With hybrid DFT (HSE06), we obtain for the N_C–Al_C center in cubic diamond (C) (charge +1, spin 1/2, about Cs symmetry, nucleus: C with 4 C at 1.53 to 1.54 Å, 2.37 Å from the atom with the most spin, mean of 2 alike) (remark: probably depends on the cell's size) a smallest-magnitude principal component of the carbon-13 HFC tensor of 3.33 MHz, a ¹³C hyperfine tensor eigenvalue with the second-largest absolute value of 3.37 MHz, a largest-magnitude principal value of the ¹³C hyperfine tensor of 15.6 MHz and a core polarisation term of the ¹³C isotropic HFCC of -4.12 MHz. Calculations on the Be_Si–B_C center in 4H-SiC (4H polytype, charge -2, spin 1/2, on the hexagonal site of Si and the quasi-cubic site of C, about Cs symmetry, nucleus: C with 4 Si at 1.88 to 1.91 Å, 3.08 Å from the atom with the most spin) with hybrid DFT (HSE06) yield a smallest-magnitude principal component of the carbon-13 HFC tensor of 12.7 MHz, a ¹³C hyperfine tensor eigenvalue with the second-largest absolute value of 12.9 MHz, a largest-magnitude principal value of the ¹³C hyperfine tensor of 21.2 MHz and a core polarisation term of the ¹³C isotropic HFCC of -2.68 MHz.